DFT results

Task: estimate the DFT-r2SCAN result for Li4CuNF2 [Immm].
Answer: effective mass of electrons 0.59 m0

Task: estimate the TASK result for KMgN3O6 [R3] (remark: doubtful).
Answer: effective mass of electrons 5.05 m0

Task: estimate the r2SCAN+D3(BJ) result for Mg2SnGeO6 [R3].
Answer: effective mass of electrons 0.33 m0

Task: estimate the HISS result for ordered Mo0.5W0.5O3 [Pma2] (remark: doubtful).
Answer: effective mass of electrons 0.43 m0

Task: estimate the DFT-r2SCAN result for ordered Al0.25Ga0.75P0.25As0.25Sb0.5 [Pm].
Answer: effective mass of electrons 0.12 m0

Q: What does rev-vdW-DF2 give for ordered Rb0.5K0.5AuSe0.5S0.5 [Amm2]?
A: The effective mass of electrons is 0.40 m0.

Q: What does DFT-PBEsol give for ordered Mg0.25Cd0.25Hg0.5S [I-42m]?
A: The effective mass of electrons is 0.10 m0.

Q: What does DFT-PBEsol give for Ca5Sb2OTe [P4/mmm]?
A: The effective mass of electrons is 0.21 m0.